Computed values

Within DD-PBE0 on HSE06 geometries, the Si–vacancy complex (Si_Zr–V_O) in monoclinic zirconium dioxide in P2_1/c (charge -1, spin 1/2, on the O site with 3 Zr at a mean 2.09 Å, about C1 symmetry, nucleus: Zr with 6 O at 2.03 to 2.31 Å and 1 Si at 2.77 Å, 2.77 Å from the atom with the most spin) (remark: the isotropic part is numerically unsure by about 3 MHz; the isotropic part lacks core polarization) is found to have an isotropic ⁹¹Zr hyperfine coupling a of -8.64 MHz.